N at the O position (N_O) (4-fold site) in O₄SiSn (space group #65) (1 out of 16) was studied in PBE+D3 (remark: doubtful: it includes the strain energy of another functional's geometry), where its substitutional energy equals 3.85 eV.

A neutral Te vacancy (V_Te) (next to 3 Bi and 3 Ge) in a sheet of BiGeSbTe₄ (calculated in a cell of 28 atoms) was studied in DFT (LDA) (remark: doubtful), where its EA equals 4.98 eV.

Within DFT-PBE, a L12-ordered Fe₃Pt(111) slab (6.4 Å thick) is found to have a density of states within about 0.2 eV of the Fermi energy of 1.186 states/eV per atom and a maximum atom-resolved spin moment of 2.978 Bohr magnetons.

Cd₁₂S₉SeTe₂ (space group #157) was studied in DFT-PBEsol (remark: doubtful: the gap is so narrow that the bands may be inverted), where its hole effective mass mh* harmonically averaged over directions equals 0.212 m₀.

Within SevenNet-l3i5 (machine-learned potential), HfTi₃O₈ (hafnium titanium oxide) (space group #121) is found to have a cell volume per atom of 10.4 Å3/atom.

Within r2SCAN+D4, Ag2Bi2SeS3 (space group R-3m) is found to have a heat of formation of -0.36 eV atom⁻¹.

Neutral interstitial Se (Seᵢ) in trigonal selenium (calculated in a cell of 27 atoms) was studied in DFT-PBEsol, where its greatest distance moved by any host atom equals 1.352 Å.

Within DFT-PBEsol, ZnSn₃Te₄ (zinc tin telluride) (space group #221) is found to have a Voigt–Reuss–Hill shear modulus of 27.51 GPa, a VRH Young's modulus of 69.69 GPa, a Poisson's ratio (Hill) of 0.267, a longitudinal acoustic velocity (polycrystalline average) of 3.603 km s⁻¹, a vt (polycrystal) of 2.033 km s⁻¹ and an elastic-constant Debye temperature TD of 219.0 K.

a HgSeTeZn(11-20) slab (space group #160) (8.6 Å thick) was studied in DFT-HSE06, where its theoretical minimum direct band gap equals 1.729 eV.

Within HSE06@PBE, a sheet of AlIn2Se2S is found to have a theoretical band gap Eg of 2.65 eV.

Within DFT-PBEsol, InAl₃C₃ (indium aluminum carbide) (space group #187) is found to have a lattice constant a of 3.403 Å and a lattice parameter c of 9.434 Å.

Within vdW-DF-C09, a neutral Si vacancy (V_Si) in a sheet of silicon ditelluride (SiTe₂) (calculated in a cell of 36 atoms) is found to have an electron work function of 4.97 eV.

The (11-20) surface of wurtzite ZnS (space group P63mc) (5.7 Å film) was studied in DFT-PBE, where its VBM depth below vacuum equals 6.19 eV. Measurements on ZnS (phase not stated) find an ionisation energy of 7.5 eV (photothreshold).

Within DFT-r2SCAN, an AlB2-type vanadium diboride(11-20) slab (space group #191) (9.0 Å thick) (remark: doubtful: it includes the strain energy of another functional's geometry) is found to have a surface formation energy of 3.23 J/m2.

Within DFT-PBE, a neutral Si vacancy (site 5 of 5) in Ge3Si5 (space group Cm) (32-atom cell, Ge-rich) (remark: doubtful: it includes the strain energy of another functional's geometry) is found to have a formation energy of 2.33 eV.

Within optB86b-vdW, a (100)-oriented surface of InAlP₂ (indium aluminum phosphide) (space group #115) (10.0 Å thick) (remark: doubtful: it includes the strain energy of another functional's geometry) is found to have a surface formation energy of 0.92 J/m2.

Within DFT-PBEsol, the (11-20) surface of Cs2GeCS (space group P-6m2) (3.6 Å film) is found to have an average distance from each atom to its closest neighbor of 2.740 Å, a height difference between the highest and lowest nuclei in the film of 2.844 Å and a shortest interatomic distance of 1.819 Å.

Within PBE+D3(BJ), BiSb₅Se₃Te₆ (space group #8) is found to have a lattice constant a of 19.76 Å, a b lattice parameter of 4.206 Å, a lattice parameter c of 13.80 Å, a ρ of 6.708 g/cm3, an average distance from each atom to its closest neighbor of 2.988 Å and a lattice parameter β (conventional cell) of 128.2 degrees.

A neutral N vacancy (V_N) (site 6 of 8) in Ge₅N₈Si (space group #6) (calculated in a cell of 28 atoms) was studied in DFT-PBEsol, where its average displacement of first-nearest-neighbor atoms away from the defect site equals -0.101 Å and its greatest distance moved by any host atom equals 0.133 Å.

The (010) surface of Ta2O5 (space group Cmmm) (19.5 Å film) was studied in WC, where its VBM depth below vacuum equals 5.67 eV.

A neutral Co-on-Ge antisite (Co_Ge) in Co₄GeSi₃ (space group #146) (32-atom supercell, referenced to the pure elements) was studied in MACE-MPA-0 (machine-learned potential), where its formation energy equals 0.67 eV.

Within PET-OMat-S (machine-learned potential), Zr₂NiZnAl₂ intermetallic (space group #12) is found to have a cell volume per atom of 17.0 Å3/atom.

Within PET-OMAD-S (machine-learned potential), a (001)-oriented surface of cesium triiodide (CsI₃) (space group #62) (10.1 Å thick) is found to have a surface formation energy of 0.08 J/m2.

A neutral F vacancy (V_F) in rutile-type ferrous fluoride (24-atom simulation cell, F-rich chemical potentials) was studied in DFT-PBEsol, where its formation energy equals 5.11 eV.

A (111)-oriented surface of cubic diamond (carbon) (H-terminated 12.4 Å slab) was studied in LAK, where its EA equals 0.48 eV.

Within DFT (LDA), a sheet of CdCl2-type NiI2 (space group R-3m) (2 layers) (remark: not the ground state) is found to have a maximum atom-resolved spin moment of 1.165 Bohr magnetons.

A (001)-oriented surface of Ag₂Al₃ intermetallic (space group #12) (10.0 Å thick) was studied in DFT-PBE, where its surface formation energy equals 0.90 J/m2.

A 2D sheet of ZrSnSe₄ (zirconium tin selenide) (space group #10) (1L) was studied in DFT (LDA), where its electron work function equals 6.02 eV.

A film with its surfaces parallel to the (10-10) planes of AuCuSn₂ intermetallic (approximately 8 Å thick, with Ag on the outermost Sn sites) was studied in DFT-PBE, where its electron work function equals 4.29 eV.

Within DFT-PBE, the (010) surface of Cd3SSeTe (space group Imm2) (6.6 Å film) is found to have a VBM depth below vacuum of 5.36 eV.

Within DFT (LDA), a sheet of TaWS2Te2 (space group Cm) (1 layer) (remark: doubtful) is found to have an electron work function of 5.76 eV.

A (0001)-oriented surface of VAlO₃ (vanadium aluminum oxide) (space group #148) (13.6 Å thick) was studied in DFT-PBE (remark: doubtful: it includes the strain energy of another functional's geometry), where its surface formation energy equals 1.64 J/m2.